{"compound": "N_O defect near the interface between amorphous HfO2 and the amorphous InGaZn4O7 beneath it", "system": "distance to interface 2 = 0.7 Å, in a-HfO2, Hf coordination number 3", "method": "HISS", "remark": "one site in one model; the defect moves or rebonds away from this site; not converged with the cell's size; its depth differs with its charge; the same calculation in HSE06 missed its lab check", "(+4/-1) charge transition level above the a-InGaZn4O7 VBM [eV]": 2.82}